First-principles data

| Crystal | System | Theory | Remark | ΔEB(O 1s, initial state) with respect to the pristine-film O average [eV] | Initial-state ΔBE(O 1s) vs. the same atom without the defect [eV] |
|---|---|---|---|---|---|
| amorphous oxide with a metal composition of In:Ga:Zn = 5:1:6 | O atom (bonded to 3 In and 1 Ga; 2.86 Å from the defect) at an O vacancy holding two H (charge 0; as one H on metal and a hydroxyl; the missing O was bonded to 2 In and 1 Ga; nearest metals Ga at 1.9 Å, In at 2.3 Å, In at 2.5 Å, Zn at 3.2 Å and Zn at 3.8 Å) | DFT (r2SCAN) | not checked against measurements; a learned potential made the glass; it may ionize in a larger cell; with the core hole its sign may differ | 0.14 | 0.07 |